Calculated properties

aqueous oxidation of the Si-Si bond of Si(OH)-Si at a corner of a ten-atom cage cut from silicon and capped with H, as on a (111) face (a cluster model of silicon) by H2O2 with F⁻, 3 further explicit waters, etchant at 1 mol/L, its parts already together, multistep oxidation | LC-ωPBE-D3(BJ)/SMD//B3LYP-D4 (remark: this method missed its lab check) | Gibbs free energy of association of the separated reactants into the reactant complex at 25 °C: 8.6 kJ/mol | G(adduct intermediate) − G(separated reactants) at 25 °C: 70.6 kJ/mol | Gibbs free energy of TS2 (Si–O formation, Si–Si and O–O cleavage, H transfer) relative to the separated reactants at 25 °C: 97.7 kJ/mol | G_rel of the product complex (25 °C, reference: infinitely separated reactants): -478.0 kJ/mol
gaseous TaF4(SMe), name: tetrafluoro(methanethiolato)tantalum | G0W0@ωB97X-D3(BJ)//ωB97X-D3(BJ) (remark: not checked against measurements) | EB of occupied level 13 (numbered from the HOMO, degenerate levels grouped): 16.8 eV | EB of occupied level 14 (numbered from the HOMO, degenerate levels grouped): 17.1 eV | EB of occupied level 15 (numbered from the HOMO, degenerate levels grouped): 17.2 eV | EB of occupied level 16 (numbered from the HOMO, degenerate levels grouped): 17.6 eV | EB of occupied level 17 (numbered from the HOMO, degenerate levels grouped): 20.9 eV | EB of occupied level 18 (numbered from the HOMO, degenerate levels grouped): 24.9 eV
diamond cubic Si, substitutional Au next to substitutional In, charge 0, spin 1, about C3v symmetry, nucleus: Au with 3 Si at 2.40 to 2.41 Å and 1 In at 2.75 Å, part of the defect and with the most spin | PBEsol on HSE06 geometries (remark: the ground state is unsure) | integrated spin magnetization in the atom's Voronoi volume: 0.249 electrons
wurtzite GaN (space group P63mc), Nb on Ga's site, in its lowest form at each charge | DFT-HSE06 (remark: not checked against measurements) | lowest principal elastic dipole moment at charge +1 and EF = Ev (positive sign: defect expands the lattice): 2.9 eV | P2 (principal elastic dipole components ordered P1 ≤ P2 ≤ P3, positive = expansive), q = +1, EF = E_VBM: 8.4 eV | highest principal component of the elastic dipole tensor, P_max (charge state +1, Fermi level at the valence band maximum, positive for expansion of the host): 10.8 eV
amorphous Si2N2O with 1.7 × 10¹⁴ NH2/cm², 3.4 × 10¹⁴ OH/cm² and 3.4 × 10¹⁴ NH/cm², etch step (*N)(*O)2Si(OH) + H2O(g) + H2O(g) → (*O)2Si(OH)2 + *NH + H2O(g) (H2O breaking the Si-N back bond, with a second H2O as the proton's relay), at the Si that starts bonded to O at 1.62, O at 1.63, O at 1.63 and N at 1.71 Å, whose 1.71 Å bond breaks, 1.18 nm² cell | HSE06-D3(BJ)//r2SCAN+rVV10 (remark: its edge-sharing tetrahedra may be unusually reactive; one patch of a glass that a learned potential made; one site of one small amorphous model; the surface is metastable, as it has a lower form) | theoretical band gap Eg of the thin slab after reaction (surface states included, any gas-phase product removed): 5.18 eV | highest occupied orbital energy ε_HOMO of the slab relative to E_vac (post-step, any volatile product removed): -6.21 eV | vacuum-aligned lowest unoccupied level of the product slab, free of gaseous products: -1.03 eV
fluorinated (-111)-oriented slab of monoclinic HfO2 with 18.3 × 10¹⁴ fluorine atoms per cm², ligand transfer F* + Al(CH3)3 → CH3* + AlF(CH3)2, which hands CH3 to a top Hf atom (originally bonded to 5 F and 3 O), 1.31 nm² cell | r2SCAN+rVV10 (remark: not checked against measurements; the starting site has a lower form; the surface is metastable, as it has a lower form) | most strongly bound state energy found, relative to the isolated reactants: -1.72 eV | energy of the separated products relative to the most strongly bound state found: 1.95 eV
gas-phase protolysis Ni(dmap)2 + CH3OH → Ni(CH3O)(dmap) + Hdmap, Hdmap: 1-dimethylamino-2-propanol, dmap: 1-dimethylamino-2-propoxide | ωB97M-V//ωB97X-D3(BJ) (remark: this method missed its lab check on transition metals' reaction enthalpies) | ΔrH(298 K): 90.2 kJ/mol | free enthalpy of reaction ΔrG at 100 °C and 1 bar: 61.2 kJ/mol | free enthalpy of reaction ΔrG at 200 °C and 1 bar: 54.0 kJ/mol | free enthalpy of reaction ΔrG at 300 °C and 1 bar: 47.0 kJ/mol | free enthalpy of reaction ΔrG at 400 °C and 1 bar: 40.0 kJ/mol
short-circuited TaN(111)/wz-Al0.67Sc0.33N(0001)/TaN(111) heterostructure with each electrode terminated by its Ta plane, 8 cation planes thick, ordered alloy with zigzag chains of the rarer cation, rock-salt TaN strained to fit the film, abrupt single-domain model, polarized from bottom to top, with one N vacancy in the outermost layer at the top interface, one per 55 Å², neutral cell, planes counted from the interface that the polarization points away from | r2SCAN+rVV10 (remark: not checked against measurements; the electrode is strained by up to 5.4%; an electrode reconstructed) | cation–anion polar displacement along the film normal in cation plane 1: 0.45 Å | cation–anion polar displacement along the film normal in cation plane 2: 0.48 Å | cation–anion polar displacement along the film normal in cation plane 3: 0.48 Å | cation–anion polar displacement along the film normal in cation plane 4: 0.48 Å | cation–anion polar displacement along the film normal in cation plane 5: 0.47 Å | cation–anion polar displacement along the film normal in cation plane 6: 0.48 Å
amorphous In-Zn-O with In:Zn = 1:3, In atom (bonded to 5 O; to 6 O without the defect; 2.73 Å from the defect) at an O vacancy (charge +2; the missing O was bonded to 3 In and 1 Zn; nearest metals In at 2.0 Å, Zn at 2.3 Å, In at 2.4 Å, In at 2.7 Å and In at 3.5 Å) | HSE06 on r2SCAN geometries (remark: such values missed their lab check, which had only other elements; a learned potential made the glass; includes a lasting rearrangement of the glass; the sign means little, as η is near 1) | ¹¹⁵In C_Q: 191 MHz
bare α-Al2O3(0001), O atom (bonded to C and Ti, and to Al of the surface; one of 3 alike) of intact adsorbed Ti(OMe)4, coverage 0.73 per nm² | PBEsol ΔSCF on r2SCAN+rVV10 geometries (remark: not checked against measurements) | core-level O 1s binding-energy shift (relative to O bonded to C and Ti in gaseous Ti(OMe)4): 0.58 eV
hexagonal La2O3 (space group P-3m1), vacancy of O next to interstitial H, charge -3, spin 1, on the O site with 4 La at a mean 2.39 Å, about C3v symmetry, nucleus: La with 7 O at 2.37 to 2.79 Å, 3.87 Å from the atom with the most spin, mean of 3 alike | DFT-HSE06 (remark: not fully relaxed) | integrated spin magnetization in the atom's Voronoi volume: 0.041 electrons | spin-up minus spin-down p occupation in the atom's PAW sphere: 0.002 electrons | Nd↑ − Nd↓ in the atom's PAW sphere: 0.017 electrons | f-orbital spin population in the atom's PAW sphere: 0.004 electrons
SiH3Cl adsorbed on Si-terminated PtSi(011) (axes b < a < c) precovered with 3.8 CH2CHCH2 per nm², 1.58 nm² cell | RPBE//rev-vdW-DF2 (remark: the same calculation in rev-vdW-DF2 missed its lab check on clean surfaces) | adsorption energy E_ads (negative = bound): 0.24 eV | change in adsorption energy relative to the clean surface (positive = weaker binding): 0.06 eV